We ran SCAN0 on ordered AlP$_{0.25}$As$_{0.75}$ (Amm2, No. 38) and found that its calculated band gap is 2.84 eV.

When Cu$_2$LuLaO$_2$Se$_2$ (P4mm, No. 99) (+2% equibiaxial strain in (100), other strain components zero) is calculated with HSE, the calculated band gap is 1.90 eV.

When GaSb (gallium antimonide) is calculated with r²SCAN, the calculated band gap is 0.39 eV. Experimentally, it has a band gap of 0.68 eV (sphalerite, 298 K).

When akimotoite (MgSiO3) (R-3) (+4.5% uniaxial strain along [0001], other dimensions held) is calculated with N12-SX, the calculated band gap is 8.08 eV. In the lab, unstrained MgSiO3 (enstatite, Pbca) shows a band gap of 8.8 eV (300 K, normal-incidence specular reflectance).

When CaLiP (P-6m2, No. 187) (lattice parameters set to LiSrP values) is calculated with HSE, the calculated band gap is 1.02 eV.

When Pd$_2$InAu$_2$Sb (P-4m2, No. 115) is calculated with HISS, the calculated band gap is 0.00 eV.

We ran TM on Mo$_2$TiNbSi$_4$ (Pm, No. 6) and found that its calculated band gap is 0.00 eV.

We ran HSE on GaAl2P2Sb (I-4m2) (at 2 GPa) and found that its calculated band gap is 1.57 eV.

We ran HSE on Ba2CaO3 (Immm) (on the lattice of Ba2SrO3) and found that its calculated band gap is 3.60 eV.

We ran HSE on trigonal GeS2Zn (No. 156) (cell parameters taken from ZnGeSe2) and found that its calculated band gap is 2.01 eV.

We ran HSE12s on CaPdAu (Imma) and found that its calculated band gap is 0.00 eV.

We ran HSE06+D3(BJ) on InSbS$_3$ (Pmn2$_1$, No. 31) and found that its calculated band gap is 1.40 eV.

When AgHg2InSe4 (I-42m) (-3% biaxial strain in the (001) plane) is calculated with SCAN+rVV10, the calculated band gap is 0.00 eV.

We ran r²SCAN on TlAgCs$_2$Cl$_2$F$_4$ (I4/mmm, No. 139) and found that its calculated band gap is 1.16 eV.

When CsInBr2 (C2/c) is calculated with HISS, the calculated band gap is 3.15 eV.

We ran r²SCAN on V$_2$MgS$_6$ (C2/m, No. 12) and found that its calculated band gap is 0.88 eV.

When CuAu-ordered GaAlN2 (P-4m2) is calculated with HSE, the calculated band gap is 4.22 eV.

We ran mBEEF on MoMgZn2 (P4/mmm) and found that its calculated band gap is 0.00 eV.

We ran MS-B86bl on Heusler AlPd$_2$Zr (Fm-3m, No. 225) and found that its calculated band gap is 0.00 eV. Experimentally, AlPd2Zr (Fm-3m) has a band gap of 0 eV (Heusler, a metal, no gap).

We ran DD-RSH-CAM on SnZrTiS$_6$ (Cm, No. 8) (+0.8% (001) biaxial strain) and found that its calculated band gap is 1.46 eV.

We ran HSE on ordered GaP$_{0.4}$As$_{0.4}$Sb$_{0.2}$ (R3m, No. 160) (+1% equibiaxial strain in (10-10), other strain components zero) and found that its calculated band gap is 0.36 eV.

When Ga$_2$Se$_3$ (gallium(III) selenide) (Cm, No. 8) is calculated with HSE, the calculated band gap is 1.66 eV. Experiment gives Ga2Se3 (β, Cc) a band gap of 1.98 eV (300 K, indirect, optical absorption).

When ordered Cs$_{0.5}$Rb$_{0.5}$VN$_2$ (F-43m, No. 216) is calculated with GGA-PBEsol, the calculated band gap is 0.58 eV.

When β-beryllium oxide is calculated with HSE, the calculated band gap is 9.10 eV. Experimentally, BeO (P63mc) has a band gap of 10.4 eV.